Simulation summary

With HSE06, we obtain for SnSi2N4 (space group Pm) a calculated band gap of 3.54 eV. Calculations on the neutral Al vacancy (V_Al) (site 1 of 2) in Al1 Ga1 In1 N3 (space group Cm) (24-site supercell) with PBE+D4 yield a net spin moment of the cell of 2.989 μB and a largest spin moment on one atom of 0.521 μB. Calculations on a neutral Ir-on-Co antisite defect (Ir_Co) in Al2 Co1 Ir1 (space group P4/mmm) (supercell size: 32 atoms, reference: pure elements) with PBEsol yield a defect formation energy of -0.58 eV. Calculations on Hf1 Mo1 Si1 (space group Pnma) with MS2 yield a density of states within about 0.4 eV of the Fermi level of 0.407 states/eV per atom. Calculations on the (112̄0) In1 N2 Sc1 surface (space group P3m1) (film 3.5 angstroms in thickness) with PW91 yield an ionization potential of 4.53 eV. Calculations on the neutral O self-interstitial (Oᵢ) in 6H-LiBa₃Ru₂O₉ (30-site supercell) with r2SCAN (remark: not the ground state) yield a net spin moment of the cell of 8.048 μB and a largest spin moment on one atom of 1.210 μB. With PET-OMat-S+D3(BJ) (machine-learned potential), we obtain for an ultrathin sheet of Ga1 S3 Sc1 (space group P3m1) (layer number N = 1) an energy of formation of -1.33 eV per atom. With LDA, we obtain for a sheet of Sb2SeTe2 (space group R3m) (2 layers) (remark: doubtful) an electron affinity of 5.08 eV. Calculations on the (110) TiO₂-B surface (film 10.7 angstroms in thickness) with r2SCAN yield a surface energy of 0.78 J/m². As measured, TiO2 (rutile, P42/mnm) has a mean surface energy of 2.2 J/m² (anhydrous surface). With PBEsol, we obtain for the (010) Si2 Ti1 Zr1 surface (space group Pmc2₁) (film 15.4 angstroms in thickness) a density of states within about 0.2 eV of the Fermi level of 0.630 states/eV per atom. With PBE+D3(BJ), we obtain for As substituting for S (site 1 of 2) in 4H-SnS2 (space group P63mc) (1 in 16) (remark: doubtful) a net spin moment of the cell of 0.380 μB and a largest spin moment on one atom of 0.093 μB. With PET-OMat-S+D3(BJ) (machine-learned potential), we obtain for the neutral S self-interstitial (Sᵢ) in S2 Ti1 (space group I4₁/amd) (S-rich environment, 24 atoms per supercell) a defect formation energy of 1.20 eV.